Calculated properties

* FrAmW2O8 (space group P-1): r2SCAN+U width of the fully spin-polarized energy window below the VBM 1.71 eV, conduction band edge splitting ΔEc between spin channels 1.83 eV
* SrSn2F6 (space group C2/c): r2SCAN shifted to the HSE06 gap threshold energy for direct absorption of 1 per micrometer 4.61 eV, computed absorption threshold measured from the band-gap energy 0.11 eV, threshold energy for direct absorption of 10 per micrometer 4.79 eV, direct absorption coefficient at 589 nm 0.00 per μm, ideal solar cell efficiency η (thickness L = 0.5 μm, direct absorption) 0.0 %
* Zn2MnSe3 (space group Cc): DFT (r2SCAN) me* (DOS) 0.22 m_0, effective density of states for electrons at room temperature 2.6e+18 per cm³, energy separation to the next conduction band of the same spin 0.57 eV, hole effective mass 1.4 m_0, hole density-of-states effective mass 2.5 m_0, effective valence band density of states (300 K) 1e+20 per cm³
* Ta4AlSiC2 (space group P-6m2): DFT (r2SCAN) number of electrons in occupied 2p states per C atom 3.2, centre of gravity of the occupied C 2p states with respect to the Fermi energy -5.25 eV